Calculated properties

compound  space group  system  method  frequency of the lowest Γ-point optical mode (negative values denote imaginary frequencies) [cm⁻¹]
TiSi  Cmmm  +3.38% shear strain between [010] and [001]  GGA-PBEsol  144.5